{"formula": "a-SiO2 slab with 4.1 surface OH per nm²", "case": "RuO4 adsorbed on a full inhibitor layer of (dimethylamino)trimethylsilane (bound by SiMe3(NMe2) + H* → SiC3H9* + C2H7N; 2.8 per nm²), 1.45 nm² cell", "xc": "r2SCAN+rVV10", "remark": "not checked against measurements; one patch of a glass that a learned potential made; the slab has a lower form", "adsorption energy of the intact molecule, negative when bound [eV]": -0.45}